Compound & Space group & System & Method & Remark & Result \\
\hline
diamond cubic silicon & - & carbon substitutional (CSi), neutral, 1e20 defects/cm³ & PBEsol (partly with r2SCAN force constants) + T-matrix and Boltzmann transport & the same calculation in r2SCAN missed its lab check & thermal conductivity (lattice part, 200 K) 165 W/(m·K); thermal conductivity (lattice part, 400 K) 72.0 W/(m·K); thermal conductivity (lattice part, 600 K) 46.6 W/(m·K) \\
pristine AlN(10-10) & - & surface Al atom (bonded to 3 N, and to O of the adsorbate; level with the adsorbate-free surface's top heavy atom; one of 2 alike) beside reacted HCOOH (split into CHO2 (on Al) and H (on N)), coverage 1.08 per nm² & r2SCAN on r2SCAN+rVV10 geometries & other products may be lower & initial-state Bader charge of Al (no core hole) 2.42 e; Al Bader charge (core-hole state, incl. hole charge) 2.74 e; highest minus lowest initial-state Al 2p3/2 core-level shift (CLS) among like atoms 0.11 eV \\
hydroxylated α-cristobalite SiO2(101) with 4.9 single silanols per nm² & - & etch step (*CH2)2(*O)SiF + HF(g) + HF(g) → (*CH2)(*O)SiF2 + *CH3 + HF(g) (HF breaking the Si-C back bond, with a second HF as the proton's relay; CH2 in place of two of the site's O neighbours), 1.63 nm² cell & ωB97M-V//r2SCAN+rVV10 & r2SCAN+rVV10 missed its lab check on barriers & E(TS) − E(adsorbed state) 2.69 eV; transition-state energy relative to the separated reactants 1.61 eV; barrier for the reverse step, starting from the adsorbed products 2.95 eV \\
(211) twin grain boundary in monoclinic HfO2 & - & - & HSE & not checked against measurements; may depend on the cell's size & W_sep 1.85 J/m^2 \\
an O vacancy holding one H in amorphous In-Zn oxide (In:Zn = 1:3) & - & Fermi level at the conduction band minimum, against ½O2 and ½H2 & HSE06 (relaxed in HSE06) & a learned potential made the glass; not checked against measurements; some of its traps are shallow in r2SCAN, and may ionise in a larger cell & standard deviation of the formation energy over sites, charge state -1 0.38 eV \\
low-density a-InGaZnO4 model with ρ = 5.53 g·cm⁻³ & - & In atom (bonded to 5 O; 3.59 Å from the defect) at an O vacancy holding two H (charge 0; as two H on metals; the missing O was bonded to 2 In and 1 Zn; nearest metals In at 2.0 Å, Zn at 2.1 Å, In at 2.1 Å, Zn at 3.6 Å and Zn at 3.6 Å) & r²SCAN & such values missed their lab check, which had only other elements; a learned potential made the glass; the sign means little, as η is near 1 & ¹¹⁵In C_Q -49 MHz; asymmetry parameter of the nuclear quadrupole interaction 0.92 \\
inverse spinel zinc orthostannate & No. 91 & interstitial aluminum (Al(i)) & r2SCAN with HSE06 band edges & a lower state may be missing; a further charge may be stable & minimum stable charge q_min 2 e \\
Ca-doped polar orthorhombic ZrO2 (Pca2₁) with Ca on 3.12% of cation sites and charge-compensating vacancies on 1.56% of O sites & - & clamped to the polar phase's (111) plane at 0% biaxial strain, in its own lowest orientation, one quasi-random Zr31CaO63 cell & DFT-LDA & not checked against measurements & pseudocubic lattice parameter, shortest axis 5.023 Å; median of the three pseudocubic lattice parameters 5.050 Å; largest of the three pseudocubic cell lengths 5.214 Å \\